Simulation summary

## Ga6AlP3As4 in No. 160, +2% biaxial strain in the (0001) plane, other dimensions held
GGA-PBEsol results
hole effective mass m_h* harmonically averaged over directions: 0.135 m0
strain energy: 9.311 meV per atom
average in-plane normal stress (+ tensile, − compressive): 3.452 GPa

## elpasolite (dipotassium sodium hexafluoroaluminate)
PBE0@PBE results
calculated band gap: 10.31 eV

## ZnTe (zinc telluride), at 1 GPa
GGA-PBE results
remark: doubtful
static dielectric constant: 11.7
experiment: ZnTe (cubic, F-43m) at ambient pressure: static permittivity 10.4 (300 K)

## PtCu in Cmmm, at 12 GPa
MEAM (force field) results
enthalpy per atom referenced to the CsCl-type polymorph: 30.86 meV per atom